## amorphous SiO2 with 4.1 OH per nm², reaction Mo(cht)(CO)3 → Mo(cht)(CO)2* + CO (Mo(cht)(CO)3 = tricarbonyl(cycloheptatriene)molybdenum) at a full inhibitor layer of trimethoxy(propyl)silane (bound by Si(nPr)(OMe)3 + H* → SiC5H13O2* + CH4O; 2.8 per nm²), 1.45 nm² cell, gas at 10 Pa
transition-state theory on optB88-vdW//r²SCAN+rVV10 results
remark: not checked against measurements; a structure isn't fully relaxed; from a constrained structure, not a true saddle; one patch of a glass that a learned potential made; the slab has a lower form; with estimated vibrations
log10 of the rate constant of the reaction from the adsorbed state in s⁻¹ (250 °C): -33.9

## clean (111) surface of copper, reaction HfCp(NMe2)3 → Hf(C5H5)(NMe2)2* + NMe2* (HfCp(NMe2)3 = (cyclopentadienyl)tris(dimethylamido)hafnium) at a full inhibitor layer of butyl(dimethylamino)dimethylsilane (bound by SiMe2(nBu)(NMe2) → SiC8H20N* + ½ H2; 1.3 per nm²), less one molecule per cell,, 10 Pa gas pressure, 1.48 nm² cell
transition-state theory on rev-vdW-DF2//r²SCAN+rVV10 results
remark: not checked against measurements; the inhibitors move aside, over an unknown barrier; with estimated vibrations
log10 of the rate constant of the reaction from the adsorbed state in s⁻¹ (250 °C): -0.9

## β-Si₃N₄(0001) surface with OH and NH densities of 6.0 and 6.0 nm⁻², respectively, reaction O-H* + HfCp2Me2 → O-Hf(C5H5)Me2* + CpH (HfCp2Me2 = bis(cyclopentadienyl)dimethylhafnium), 10 Pa gas pressure, 1.50 nm² cell
transition-state theory on HSE06-D3(BJ)//r²SCAN+rVV10 results
remark: r2SCAN+rVV10 missed its lab check on sticking probabilities; the slab has a lower form; with estimated vibrations
log10 of the rate constant of the reaction from the adsorbed state in s⁻¹ (250 °C): -4.7

## amorphous HfO₂ surface with an OH density of 6.7 nm⁻², reaction O-H* + Hf(MeCp)2Me(OMe) → O-Hf(MeCp)2(OMe)* + CH4 (Hf(MeCp)2Me(OMe) = methoxo(methyl)bis(methylcyclopentadienyl)hafnium) at a full inhibitor layer of trimethoxy(propyl)silane (bound by Si(nPr)(OMe)3 + H* → SiC5H13O2* + CH4O; 2.5 per nm²), less one molecule per cell,, 10 Pa gas pressure, 1.19 nm² cell
transition-state theory on optB88-vdW//r²SCAN+rVV10 results
remark: not checked against measurements; a spectator ligand has slipped on or left its metal; one patch of a glass that a learned potential made; with estimated vibrations
log10 of the rate constant of the reaction from the adsorbed state in s⁻¹ (250 °C): -7.5

## clean (0001) surface of ruthenium, reaction Ta(NMe2)5 → Ta(NMe2)4* + NMe2* (Ta(NMe2)5 = pentakis(dimethylamido)tantalum) at a full inhibitor layer of (dimethylamino)trimethylsilane (bound by SiMe3(NMe2) → SiC5H14N* + ½ H2; 1.9 per nm²), less one molecule per cell,, 10 Pa gas pressure, 1.57 nm² cell
transition-state theory on optB88-vdW//r²SCAN+rVV10 results
remark: not checked against measurements; an unconfirmed saddle; with estimated vibrations
log10 of the rate constant of the reaction from the adsorbed state in s⁻¹ (250 °C): -1.5

## amorphous Al₂O₃ surface with an OH density of 7.2 nm⁻², reaction Mo(CO)6 → Mo(CO)5* + CO at a full inhibitor layer of hexafluoroacetylacetone (enol) (bound by Hhfac + OH* → C5HO2F6* + H2O; 2.7 per nm²), less one molecule per cell,, 10 Pa gas pressure, 1.11 nm² cell
transition-state theory on rev-vdW-DF2//r²SCAN+rVV10 results
remark: not checked against measurements; an unconfirmed saddle; one patch of a glass that a learned potential made; the slab has a lower form; with estimated vibrations
log10 of the rate constant of the reaction from the adsorbed state in s⁻¹ (250 °C): -8.1

## bare TiN(100) surface, reaction MoOCl4 → MoOCl3* + Cl* at a full inhibitor layer of acetylacetone (enol) (bound by Hacac → C5H7O2* + ½ H2; 3.4 per nm²), less one molecule per cell,, 10 Pa gas pressure, 1.78 nm² cell
transition-state theory on optB88-vdW//r²SCAN+rVV10 results
remark: not checked against measurements; from a constrained structure, not a true saddle; its electronic state is in doubt; with estimated vibrations
log10 of the rate constant of the reaction from the adsorbed state in s⁻¹ (400 °C): 12.1
log10 of the reverse rate constant in s⁻¹ (400 °C): 12.7
log10 of the forward rate per site in s⁻¹, ignoring the reverse reaction (400 °C): 4.1

## clean (110) surface of tungsten, reaction Mo(NtBu)2(NMe2)2 → Mo(NtBu)2(NMe2)* + NMe2* (Mo(NtBu)2(NMe2)2 = bis(tert-butylimido)bis(dimethylamido)molybdenum) at a full inhibitor layer of ethanol (bound by EtOH → C2H5O* + ½ H2; 6.7 per nm²), 10 Pa gas pressure, 1.48 nm² cell
transition-state theory on optB88-vdW//r²SCAN+rVV10 results
remark: not checked against measurements; a higher saddle may lie on the way; an unconfirmed saddle; the inhibitors move aside, over an unknown barrier; with estimated vibrations
log10 of the rate constant of the reaction from the adsorbed state in s⁻¹ (250 °C): -30.3

## H-terminated Si(100)-(2×1), one H per surface dimer atom, reaction SnCl4 → SnCl3* + Cl* (opening one of the surface's Si-Si bonds), 10 Pa gas pressure, 1.18 nm² cell
transition-state theory on rev-vdW-DF2//r²SCAN+rVV10 results
remark: this method missed its lab check on sticking probabilities; other bonds change too; with estimated vibrations
log10 of the rate constant of the reaction from the adsorbed state in s⁻¹ (250 °C): 1.7